Computed values

Crystal  Space group  Functional  Volume [Å³/atom]
LiBiTe2  R-3m  rev-vdW-DF2  29.2
Na2NbPdAs2  Pccm  r2SCAN  20.7
ZrCoGa  P-62m  r2SCAN  15.5
YMgAu2  Fm-3m  r2SCAN  20.5